HSE06 on r2SCAN geometries predicts that an O atom (bonded to 2 In, 1 Ga and 1 Zn; 3.49 Å from the defect) at an O vacancy holding one H (charge +1; as H on metal; the missing O was bonded to 3 In and 1 Ga; nearest metals Ga at 1.9 Å, In at 2.2 Å, In at 2.4 Å, In at 2.6 Å and Zn at 3.3 Å) in InGaZnO4 (amorphous, low density, 5.53 g/cm³) (remark: such values missed their lab check; a learned potential made the glass; includes a lasting rearrangement of the glass) has a ¹⁷O QCC (C_Q) of 2.02 MHz.

PBE0-D3(BJ) gives the gas-phase reaction Ir(iPr-amd)(cod) + NH3 → Ir(NH2)(cod) + HiPr-amd (cod: 1,5-cyclooctadiene, iPr-amd: N,N'-diisopropylacetamidinato) (remark: not checked against measurements; a species has a lower, rearranged form) a reaction enthalpy change, ΔH_rxn (298 K) of 153.0 kJ/mol and a reaction entropy change at 298 K, 1 bar of 71 J/(mol K).

HSE06 gives Li on Ga's site in wurtzite GaN (P63mc) (in its lowest form at each charge) (remark: not checked against measurements) a minimum principal component of the elastic dipole tensor for q = 0 (positive = expansive) of 2.9 eV, an intermediate eigenvalue of the elastic dipole tensor in charge state 0 (positive for lattice expansion) of 3.8 eV and a highest principal component of the elastic dipole tensor, P_max (charge state 0, positive for expansion of the host) of 6.9 eV.

rev-vdW-DF2 predicts that the reaction Cu(dmap)2* → Cu(CH3N(CH3)CH2C(CH3)O)(dmap)* + H* on Al-terminated θ-CuAl2(001) precovered with 3.8 CH3 per nm² (1.83 nm² cell, dmap: 1-dimethylamino-2-propoxide) (remark: this method missed its lab check on clean surfaces' barriers; the barrier may be too high, as the path starts above the reactants' lowest state; the surface itself rearranges; the layer rearranges into a higher form than its reference, and a lower one may exist; the search may have missed a lower arrangement of the layer) has an energy of the activated complex relative to the reactant in the gas phase of -2.88 eV.

r²SCAN gives N at an interstitial site (N_i) in trinickel silicide (Pm-3m) a relaxation volume in a 216-site supercell of 11.1 Å3, a nearest defect atom–Ni distance of 1.79 Å and a Bader charge on the N point-defect atom of -1.10 e.

r2SCAN+rVV10 gives atomic O adsorbed on α-cristobalite SiO2(101) with 4.9 NH2 per nm² (coverage 0.61 per nm²) (remark: the surface is metastable, as it has a lower form; at best metastable, as a reacted form is lower in r2SCAN+rVV10) a slab deformation energy of 0.54 eV, an adsorbate-slab interaction energy, excluding deformation energies of -2.59 eV, a non-local van der Waals contribution to the adsorption energy of -0.09 eV, a ΔE_ZPE on adsorption of 0.08 eV and a highest normal-mode wavenumber of the adsorbate in the harmonic approximation of 1016 cm-1.

HSE06 gives a Mn-for-Hf substitution (Mn_Hf) in m-hafnium oxide (charge -2, spin 5/2, about C1 symmetry, nucleus: O with 3 Hf at 2.08 to 2.20 Å and 1 Mn at 2.34 Å, 2.34 Å from the atom with the most spin) a net p-electron spin within the atom's projector augmented-wave sphere of 0.018 electrons.

ωB97X-D3(BJ) predicts that gaseous FeO2 (name: iron dioxide) (remark: a ground state's spin is unsure) has an iron–oxygen distance (centre to ligand) of 1.586 Å and a bond angle ∠(O–Fe–O) of 118 °.